Within B3LYP-D4/C-PCM with 12 explicit outer waters, the [Y(OH)₄(H₂O)₂]⁻ anion in water (octahedral, S = 0) is found to have an Y–O(H) bond length (avg.) of 2.251 Å, an average Y–Ow bond distance of 2.458 Å, an average number of HBs donated to the outer solvating waters of 6 and an average number of hydrogen bonds accepted from outer-sphere water molecules of 8.